DFT results

According to r2SCAN+D3(BJ), Se substituting for S (site 1 of 4) in Bi3InS6 (space group Cmc21) (1 in 24) has a calculated widest band gap in the vicinity of the Fermi level of 1.729 eV and a calculated energy gap between occupied and unoccupied states of 1.729 eV. According to HSE, the (1 1 0) facet of Pt₂AuZn₃ (space group P4/mmm) (4.0 Å film) has an E_vac − E_F of 4.69 eV. According to r²SCAN, Fe substituting for Ru in KRuO3 (space group R-3m) (1 in 8) (remark: doubtful) has a substitution energy E_sub of -0.40 eV. According to r2SCAN+SOC, the (112̄0) facet of Cd₂Zn₂S₃Te (space group R3m) (10.1 Å film) (remark: doubtful: it includes the strain energy of another functional's geometry) has a specific surface energy of 0.19 J/m^2.